Simulation summary

* Hf(C<sub>4</sub>H<sub>3</sub>O<sub>6</sub>)(OH)<sub>2</sub>(H<sub>2</sub>O)⁻ (aq), distorted octahedral, singlet, ligand bound by 1 alcohol O and 2 carboxyl O, protonated at alcohol O; ligand, in any protonation state: L-tartrate: ωB97M-V/SMD//B3LYP-D4 with no outer waters highest occupied orbital eigenvalue ε<sub>H</sub> -9.448 eV, lowest unoccupied MO energy (orbital may be spatially diffuse) 0.733 eV, solvation free energy (continuum model) -344.6 kJ mol⁻¹, dipole moment (origin at the center of mass) 13.00 D
* aqueous species Al(C<sub>6</sub>H<sub>4</sub>NO<sub>2</sub>)(H<sub>2</sub>O)<sub>4</sub>²⁺, octahedral, singlet, ligand bound by 1 carboxyl O and 1 ring N; ligand, in any protonation state: picolinate: ωB97M-V/SMD//B3LYP-D4 with no outer waters highest occupied orbital eigenvalue ε<sub>H</sub> -10.334 eV, lowest unoccupied MO energy (orbital may be spatially diffuse) -0.185 eV, solvation free energy (continuum model) -987.5 kJ mol⁻¹, dipole moment (origin at the center of mass) 24.51 D
* [Pb(C<sub>5</sub>H<sub>7</sub>O<sub>2</sub>)(H<sub>2</sub>O)<sub>3</sub>]+ in water, roughly square pyramidal, singlet, ligand bound by 2 carbonyl O; ligand, in any protonation state: acetylacetonate: ωB97M-V/SMD//B3LYP-D4 with no outer waters highest occupied orbital eigenvalue ε<sub>H</sub> -8.874 eV, lowest unoccupied MO energy (orbital may be spatially diffuse) 0.635 eV, solvation free energy (continuum model) -287.1 kJ mol⁻¹, dipole moment (origin at the center of mass) 2.67 D
* aqueous species Co(NH<sub>3</sub>)<sub>3</sub>(H<sub>2</sub>O)<sub>3</sub>²⁺, oct., spin mult. 4: ωB97M-V/SMD//B3LYP-D4 with no outer waters highest occupied orbital eigenvalue ε<sub>H</sub> -9.935 eV, lowest unoccupied MO energy (orbital may be spatially diffuse) 0.504 eV, solvation free energy (continuum model) -837.7 kJ mol⁻¹, dipole moment (origin at the center of mass) 3.52 D